DFT results

| crystal | case | theory | remark | Arrhenius activation energy of the surface reaction starting from the adsorbed state at 250 °C [eV] | decadic logarithm of the rate coefficient in s⁻¹ for reaction out of the adsorbed state at 250 °C | log10 of the backward rate constant (s⁻¹) at 250 °C | log10 of the probability of reaction per gas-surface collision at 250 °C |
|---|---|---|---|---|---|---|---|
| amorphous Al2O3 with 7.2 OH per nm² | reaction O-H* + Ru(acac)2(CO)2 → O-Ru(acac)(CO)2* + Hacac (Ru(acac)2(CO)2 = bis(acetylacetonato)dicarbonylruthenium), 2.22 nm² cell, gas at 10 Pa | transition-state theory on optB88-vdW//r²SCAN+rVV10 | r2SCAN+rVV10 missed its lab check on sticking probabilities; one patch of a glass that a learned potential made; the slab has a lower form | 1.73 | -2.5 | 5.3 | -9.5 |